hafnium cobalt silicide (HfCoSi$_{3}$) (Cmmm), (100) slab, 7.6 Å film by BEEF-vdW => DOS within ~0.2 eV of E$_{F}$ 0.616 states/eV per atom